formula & system & method & remark & ΔBE(O 1s) vs. the substrate peak [eV] \\
\hline
hexagonal La₂O₃ with a bare (0001) surface & surface O atom (bonded to 3 La, and to Hf of the adsorbate; 0.2 Å above the adsorbate-free surface's top heavy atom) beside intact adsorbed Hf(NMe2)4, areal coverage of 0.83 per square nanometer & PBEsol ΔSCF on r²SCAN+rVV10 geometries & its lab check passed, but had no case like this; the substrate's O line converged slowly; a little less sure, as it converged slowly & 0.55 \\